DFT results

PBEsol+DMFT gives Mo$_3$W$_4$ (R$\bar{3}$m, no. 166) (-2.4% isotropic strain within the (0001) plane) a largest persistent d-electron local moment in the paramagnet of 0.066 μ_B, a largest unscreened (instantaneous) d-shell local moment of 1.725 μ_B and a quasiparticle mass renormalization of 1.041. MGGAC gives Sc6IrTeSe (P-62c) an average DOS within approximately ±0.4 eV of the Fermi level of 0.908 states/eV per atom. evGW0@r2SCAN predicts that AlGeLiO$_6$Si (P2, no. 3) (+1% isotropic strain within the (010) plane) has a calculated E$_g$^dir of 8.111 eV. PBEsol predicts that UFeGa5 (P4/mmm) (+2% uniaxial strain along [110]) (remark: doubtful) has an average DOS within approximately ±0.2 eV of the Fermi level of 0.877 states/eV per atom, a largest on-site spin moment of 1.249 μ_B and an E$_{strain}$ of 3.115 meV per atom.